Calculated properties

Crystal, Case, Theory, Remark, Result
low-density amorphous structure of InGaZnO4 at 4.75 grams per cubic centimetre, "In atom (bonded to 5 O; to 6 O without the defect; 2.52 Å from the defect) at an O vacancy (charge +2; the missing O was bonded to 2 In and 1 Zn; nearest metals In at 2.5 Å, Zn at 2.6 Å, In at 2.7 Å, Ga at 3.3 Å and Ga at 3.6 Å)", HSE06 on r2SCAN geometries, "such values missed their lab check, which had only other elements; a learned potential made the glass; the structure isn't a minimum in HSE06; includes a lasting rearrangement of the glass", ¹¹⁵In quadrupolar coupling constant C_Q -132 MHz
glassy In2O3, "In atom (bonded to 5 O and 1 H; to 6 O without the defect; 2.18 Å from the defect) at interstitial H (charge -1; as H on metal; nearest metals In at 1.8 Å, In at 2.0 Å, In at 2.2 Å, In at 3.0 Å and In at 3.4 Å)", r2SCAN, "such values missed their lab check, which had only other elements; a learned potential made the glass; usually not the lowest form at this charge; includes a lasting rearrangement of the glass", ¹¹⁵In quadrupolar coupling constant C_Q 226 MHz; η (EFG) 0.61
"amorphous multicomponent oxide with In, Ga and Zn cations in a mole ratio of 2:1:1", "In atom (bonded to 5 O and 1 H; to 6 O without the defect; 2.07 Å from the defect) at an O vacancy holding two H (charge +2; as one H on metal and a hydroxyl; the missing O was bonded to 2 In and 2 Zn; nearest metals Zn at 1.9 Å, In at 2.2 Å, In at 2.2 Å, Zn at 2.6 Å and Zn at 3.5 Å)", r2SCAN, "such values missed their lab check, which had only other elements; a learned potential made the glass", ¹¹⁵In quadrupolar coupling constant C_Q -244 MHz; η (EFG) 0.37
"amorphous multicomponent oxide with In, Ga and Zn cations in a mole ratio of 2:3:1", "In atom (bonded to 6 O; 3.40 Å from the defect) at an O vacancy (charge +2; the missing O was bonded to 1 In and 2 Ga; nearest metals In at 2.2 Å, Ga at 2.2 Å, Ga at 2.3 Å, In at 3.4 Å and Zn at 3.4 Å)", HSE06 on r2SCAN geometries, "such values missed their lab check, which had only other elements; a learned potential made the glass", ¹¹⁵In quadrupolar coupling constant C_Q -259 MHz
"amorphous multicomponent oxide with In, Ga and Zn cations in a mole ratio of 1:1:2", "In atom (bonded to 5 O; to 6 O without the defect; 2.19 Å from the defect) at an O vacancy (charge 0; the missing O was bonded to 3 In and 1 Zn; nearest metals In at 1.8 Å, Zn at 1.8 Å, In at 2.2 Å, In at 2.9 Å and Zn at 3.7 Å)", r2SCAN, "such values missed their lab check, which had only other elements; a learned potential made the glass", ¹¹⁵In quadrupolar coupling constant C_Q -244 MHz; η (EFG) 0.29
amorphous In-Ga-Zn oxide (In:Ga:Zn = 10:1:1), "In atom (neighbours O at 2.11, 2.12, 2.22, 2.35 and 2.37 Å; H at 1.94 Å; nearest metal In at 3.29 Å; 1.94 Å from the defect) at an O vacancy holding one H (charge +1; as H on metal; the missing O was bonded to 3 In; nearest metals In at 1.9 Å, In at 2.2 Å, In at 2.8 Å, In at 3.3 Å and In at 3.6 Å)", LAK on r2SCAN geometries, "such values missed their lab check, which had only other elements; a learned potential made the glass", ¹¹⁵In quadrupolar coupling constant C_Q -107 MHz; η (EFG) 0.67
"amorphous multicomponent oxide with In, Ga and Zn cations in a mole ratio of 3:1:2", "In atom (bonded to 5 O; 3.95 Å from the defect) at interstitial H (charge -1; as a hydroxyl; nearest metals Ga at 2.5 Å, In at 2.8 Å, Zn at 2.8 Å, Zn at 3.2 Å and Ga at 3.3 Å)", r2SCAN, "such values missed their lab check, which had only other elements; a learned potential made the glass; it may ionize in a larger cell; metals trap two of the electrons, and in HSE06 such forms are almost never as stable as charge +1", ¹¹⁵In quadrupolar coupling constant C_Q 166 MHz; η (EFG) 0.24
a-InGaO (In:Ga = 2:1), "In atom (bonded to 6 O; 3.38 Å from the defect) at an O vacancy (charge +2; the missing O was bonded to 2 In and 1 Ga; nearest metals Ga at 1.8 Å, In at 2.5 Å, In at 2.6 Å, In at 2.9 Å and In at 3.4 Å)", LAK on r2SCAN geometries, "such values missed their lab check, which had only other elements; a learned potential made the glass; includes a lasting rearrangement of the glass", ¹¹⁵In quadrupolar coupling constant C_Q 170 MHz
amorphous In-Ga oxide (In:Ga = 1:1), "In atom (bonded to 6 O at 2.17 to 2.30 Å), defect-free, quenched sample 2", r2SCAN with semicore states, "such values missed their lab check, which had only other elements; a learned potential made the glass", ¹¹⁵In quadrupolar coupling constant C_Q 215 MHz
"amorphous multicomponent oxide with In, Ga and Zn cations in a mole ratio of 4:1:1", "In atom (bonded to 6 O; to 5 O without the defect; 2.18 Å from the defect) at an O vacancy (charge +2; the missing O was bonded to 4 In; nearest metals In at 2.2 Å, In at 2.2 Å, In at 2.7 Å, In at 3.4 Å and In at 3.7 Å)", r2SCAN, "such values missed their lab check, which had only other elements; a learned potential made the glass; includes a lasting rearrangement of the glass", ¹¹⁵In quadrupolar coupling constant C_Q 257 MHz; η (EFG) 0.60
amorphous In-Ga-Zn oxide (In:Ga:Zn = 1:1:4), "In atom (bonded to 4 O; 3.52 Å from the defect) at an O vacancy (charge 0; the missing O was bonded to 1 In, 1 Ga and 1 Zn; nearest metals Ga at 1.4 Å, In at 1.8 Å, Zn at 2.5 Å, In at 3.5 Å and In at 3.5 Å)", r2SCAN, "such values missed their lab check, which had only other elements; a learned potential made the glass", ¹¹⁵In quadrupolar coupling constant C_Q 281 MHz; η (EFG) 0.21
amorphous In-Ga-Zn oxide (In:Ga:Zn = 3:1:1), "In atom (bonded to 6 O; 3.52 Å from the defect) at interstitial H (charge -1; as a hydroxyl; nearest metals In at 2.5 Å, Zn at 2.7 Å, In at 2.7 Å, In at 2.8 Å and Zn at 3.1 Å)", r2SCAN, "such values missed their lab check, which had only other elements; a learned potential made the glass; it may ionize in a larger cell; metals trap two of the electrons, and in HSE06 such forms are almost never as stable as charge +1", ¹¹⁵In quadrupolar coupling constant C_Q 167 MHz; η (EFG) 0.74
a-InZnO (In:Zn = 1:1), "In atom (bonded to 6 O; to 5 O without the defect; 2.87 Å from the defect) at an O vacancy holding two H (charge +2; as one H on metal and a hydroxyl; the missing O was bonded to 4 In; nearest metals In at 2.0 Å, In at 2.1 Å, In at 2.4 Å, In at 2.6 Å and In at 3.5 Å)", HSE06 on r2SCAN geometries, "such values missed their lab check, which had only other elements; a learned potential made the glass", ¹¹⁵In quadrupolar coupling constant C_Q -150 MHz
"amorphous multicomponent oxide with In, Ga and Zn cations in a mole ratio of 5:1:6", "In atom (bonded to 6 O; to 5 O without the defect; 3.33 Å from the defect) at interstitial H (charge -1; as H on metal; nearest metals Zn at 1.7 Å, Zn at 1.7 Å, Zn at 1.8 Å, In at 2.9 Å and Zn at 3.3 Å)", r2SCAN, "such values missed their lab check, which had only other elements; a learned potential made the glass; usually not the lowest form at this charge; includes a lasting rearrangement of the glass", ¹¹⁵In quadrupolar coupling constant C_Q -351 MHz; η (EFG) 0.34
amorphous In-Ga-Zn oxide (In:Ga:Zn = 1:2:1), "In atom (bonded to 6 O; 3.78 Å from the defect) at interstitial H (charge -1; as a hydroxyl; nearest metals Ga at 2.3 Å, In at 2.4 Å, Ga at 2.6 Å, Zn at 2.6 Å and In at 2.6 Å)", LAK on r2SCAN geometries, "such values missed their lab check, which had only other elements; a learned potential made the glass; metals trap two of the electrons, and in HSE06 such forms are almost never as stable as charge +1; includes a lasting rearrangement of the glass", ¹¹⁵In quadrupolar coupling constant C_Q 251 MHz
a-InZnO (In:Zn = 1:3), "In atom (bonded to 6 O; to 5 O without the defect; 2.48 Å from the defect) at interstitial H (charge -1; as a hydroxyl; nearest metals Zn at 2.2 Å, Zn at 2.3 Å, In at 2.5 Å, In at 2.6 Å and In at 2.6 Å)", LAK on r2SCAN geometries, "such values missed their lab check, which had only other elements; a learned potential made the glass; it may ionize in a larger cell; metals trap two of the electrons, and in HSE06 such forms are almost never as stable as charge +1; includes a lasting rearrangement of the glass", ¹¹⁵In quadrupolar coupling constant C_Q 263 MHz